Calculated properties

With r²SCAN+SOC, we obtain for mobile electrons in cadmium sulfide [P6$_3$mc, hexagonal] a Seebeck coefficient at 900 K (doping 1e+18 per cm³) of -410 μV/K, a Seebeck coefficient at 900 K (doping 1e+19 per cm³) of -221 μV/K and a Seebeck coefficient at 900 K (doping 1e+20 per cm³) of -75 μV/K.